DFT results

With DFT-r2SCAN, we obtain for Mg3NiRh2In3 (space group P-62m) a wavelength (dip in reflectance) of 410 nm and a reflectance (dip in reflectance) of 47 %.

With DFT-r2SCAN, we obtain for Ca5AuSn4 (space group P4/mmm, No. 123) a wavelength (dip in reflectance) of 440 nm and a reflectance (dip in reflectance) of 38 %.

With DFT-r2SCAN, we obtain for AcIrZn (space group P63/mmc, No. 194) a wavelength (dip in reflectance) of 440 nm and a reflectance (dip in reflectance) of 52 %.

Calculations on Ba2Mg2GeSi (space group P4mm, No. 99) with DFT-r2SCAN yield a wavelength (dip in reflectance) of 430 nm and a reflectance (dip in reflectance) of 46 %.

With DFT-r2SCAN, we obtain for Pd2Se3 (space group R-3c, No. 167) a wavelength (dip in reflectance) of 690 nm and a reflectance (dip in reflectance) of 54 %.

With DFT-r2SCAN, we obtain for Y3TaN4 (space group Cmmm) a wavelength (dip in reflectance) of 500 nm and a reflectance (dip in reflectance) of 6 %.

With DFT-r2SCAN, we obtain for Mn2RuGe (space group F-43m) a wavelength (dip in reflectance) of 740 nm and a reflectance (dip in reflectance) of 47 %.

Calculations on Ba2Zn4Ga3Si (space group P-4m2, No. 115) with DFT-r2SCAN yield a wavelength (dip in reflectance) of 540 nm and a reflectance (dip in reflectance) of 51 %.

Calculations on CaAg4Zn2Al (space group R-3m, No. 166) with DFT-r2SCAN yield a wavelength (dip in reflectance) of 460 nm and a reflectance (dip in reflectance) of 64 %.

With DFT-r2SCAN, we obtain for WRuB (space group C2/m, No. 12) a wavelength (dip in reflectance) of 700 nm and a reflectance (dip in reflectance) of 52 %.

Calculations on BaMgSn6 (space group P4/mmm) with DFT-r2SCAN yield a wavelength (dip in reflectance) of 440 nm and a reflectance (dip in reflectance) of 58 %.

With DFT-r2SCAN, we obtain for YCuSb2 (space group P4/nmm, No. 129) a wavelength (dip in reflectance) of 500 nm and a reflectance (dip in reflectance) of 47 %.

Calculations on Sr2AuGa5 (space group Cmcm, No. 63) with DFT-r2SCAN yield a wavelength (dip in reflectance) of 490 nm and a reflectance (dip in reflectance) of 56 %.

Calculations on LaGaSi (space group I41md) with DFT-r2SCAN yield a wavelength (dip in reflectance) of 480 nm and a reflectance (dip in reflectance) of 42 %.

Calculations on CoAl2 (space group I4/mmm) with DFT-r2SCAN yield a wavelength (dip in reflectance) of 680 nm and a reflectance (dip in reflectance) of 47 %.

With DFT-r2SCAN, we obtain for TiRh2Pt (space group P4/mmm, No. 123) a wavelength (dip in reflectance) of 520 nm and a reflectance (dip in reflectance) of 63 %.